Simulation summary

## PbSO in P2₁2₁2
PBEsol results
remark: doubtful: the cell and its end members may not have kept one structure
enthalpy of mixing ΔH_mix from the Pbcn end members PbO₂ and PbS₂: 57.21 meV/atom

## IrRhPt₁₀ in C2/m
LDA (VWN) results
N(E) within ~0.4 eV of EF: 1.519 states/eV per atom